{"formula": "NiTh4N4", "sg": "P4/nmm", "xc": "r2SCAN meta-GGA", "magnetic moment per atom [μ_B/atom]": 0.00}
{"formula": "cubic InAgS2", "sg": "Fd-3m, cubic", "xc": "HSE06 hybrid DFT", "computed lowest direct bandgap [eV]": 0.79, "expt.": "InAgS2 (chalcopyrite, I-42d): band gap = 1.87 eV (300 K)"}
{"formula": "orthorhombic CoF3", "sg": "Cmmm, orthorhombic", "xc": "r2SCAN+U", "magnetic moment per atom [μ_B/atom]": 0.00}
{"formula": "rhombohedral Cu5NiCo2", "sg": "R-3m, rhombohedral", "xc": "r2SCAN meta-GGA", "density ρ [g/cc]": 9.19, "decomposition energy (negative if stable) [meV per atom]": 52, "E_coh per atom [eV per atom]": 4.15, "density of states at the Fermi level [per eV per atom]": 0.51}